Simulation summary

Formula	Space group	Theory	Result
monoclinic MoCu4O5	P21, no. 4	r2SCAN	density 5.45 g/cm³; energy above competing phases 35 meV/atom; cohesive energy 4.65 eV/atom
rhombohedral AlCsCl3	R-3m, no. 166	the RPA on formation and cohesion (on r2SCAN's orbitals)	formation energy by the RPA -1.95 eV per atom
triclinic NbMnCa2O6	P1, no. 1	r2SCAN	volume 12 Å³/atom
Cs2SnI4	Cmce	r2SCAN	electronic permittivity by r2SCAN 5.20